Computed values

Formula & Symmetry & System & Method & Median phonon mean free path for heat conduction [nm] & Median group velocity of heat-carrying phonons [km/s] & Median relaxation time τ of the heat carriers [ps] \\
\hline
Mg3ZnO4 & Cmmm & at 300 K & r2SCAN & 67 & 5.0 & 11 \\
ZnGa2Te3S & P1, No. 1 & temp. 300 K & r2SCAN+rVV10 & 99 & 1.9 & 45 \\
Sr4Ta2O9 & P-3c1 & at 300 K & r2SCAN & 10 & 2.3 & 5.5 \\
Zr3N4 & Pnma, No. 62 & temp. 300 K & r2SCAN & 11 & 2.9 & 3.8 \\